DFT results

1. double perovskite Ba₂YSbO₆, Sb-site vacancy (VSb): r2SCAN with HSE06 band edges number of unpaired spins in charge state +3 2, number of unpaired spins in charge state +2 1, number of unpaired spins in charge state +1 2, number of unpaired spins in charge state 0 1, number of unpaired spins in charge state -1 0.00
2. WO3 (space group Pbcm), W vacancy: r2SCAN with HSE06 band edges (remark: The perfect crystal gains by a distortion that a defect or a carrier set off in the larger supercell, so it is probably unstable at 0 K, and these numbers are for the undistorted form) number of unpaired spins in charge state +2 2
3. tilasite (CaMg(AsO₄)F), Mo-on-As substitution (MoAs): r2SCAN with HSE06 band edges number of unpaired spins in charge state -1 2
4. CeHf₃O₈ (space group P1̄, No. 2), Ce-site vacancy (VCe): r2SCAN with HSE06 band edges number of unpaired spins in charge state +4 2
5. ordered Ga₁.₅Al₀.₅O₃ (space group P1̄, No. 2), O self-interstitial (Oᵢ): r2SCAN with HSE06 band edges number of unpaired spins in charge state +2 2
6. double perovskite strontium magnesium molybdenum oxide (space group I4/m, No. 87), Li-on-Sr substitution (LiSr): r2SCAN with HSE06 band edges number of unpaired spins in charge state 0 1
7. ordered Ge₀.₂₅Si₀.₇₅O₂ (space group P3₂21, No. 154), interstitial H (Hᵢ): r2SCAN with HSE06 band edges number of unpaired spins in charge state +1 0.00, number of unpaired spins in charge state 0 1, number of unpaired spins in charge state -1 0.00
8. Mg₃WO₆ (space group R3̄, No. 148), antisite W on the Mg sublattice (WMg): r2SCAN with HSE06 band edges (remark: further charges may be stable) number of unpaired spins in charge state 0 2
9. MgCoBO₄ (space group Pnma, No. 62), Co-site vacancy (VCo): r2SCAN with HSE06 band edges number of unpaired spins in charge state +1 2, number of unpaired spins in charge state -1 2
10. scheelite-type scandium orthovanadate, Fe-on-Sc substitution (Fe_Sc): r2SCAN with HSE06 band edges number of unpaired spins in charge state +3 2
11. AlV₃O₉ (space group C2/c, No. 15), interstitial H (Hᵢ): r2SCAN with HSE06 band edges number of unpaired spins in charge state -1 2
12. zinc orthosilicate phase II, Zn-site vacancy (VZn): r2SCAN with HSE06 band edges (remark: further charges may be stable) number of unpaired spins in charge state +2 0.00
13. Ca₂TiSnSi₂O₁₀ (space group P1̄, No. 2), Si-site vacancy (VSi): r2SCAN with HSE06 band edges (remark: further charges may be stable) number of unpaired spins in charge state +4 2
14. ordered Mg₀.₈Zn₀.₂O (space group C2/m, No. 12), interstitial H (Hᵢ): r2SCAN with HSE06 band edges number of unpaired spins in charge state +1 0.00, number of unpaired spins in charge state 0 1, number of unpaired spins in charge state -1 0.00
15. La₅O₂NS₄ (space group C2/m, No. 12), antisite O on the N sublattice (ON): r2SCAN with HSE06 band edges (remark: further charges may be stable) number of unpaired spins in charge state +1 0.00, number of unpaired spins in charge state 0 1
16. ZrMo₂O₈ (zirconium(IV) molybdate) (space group C2/m, No. 12), antisite Zr on the Mo sublattice (ZrMo): r2SCAN+rVV10 with HSE06 band edges number of unpaired spins in charge state 0 0.00